DFT results

Q: What does B3LYP give for N3S2SeTa3 (C2/m, No. 12)?
A: The total magnetic moment per atom is 0.00 Bohr magnetons per atom.

Task: estimate the r²SCAN+rVV10 result for Ir2Pd2S5 (R-3m, No. 166).
Answer: formation enthalpy -0.30 eV/atom